1. NiGaSn in F-43m: HISS mean density of states in a window of roughly ±0.4 eV centred on E_F 0.252 states/eV per atom
2. cubic MoCrMnAl in No. 216: DFT (LDA) mean density of states in a window of roughly ±0.4 eV centred on E_F 0.909 states/eV per atom, electron spin polarization in an energy window around E_F -31.35 %, maximum atom-resolved spin moment 1.110 μB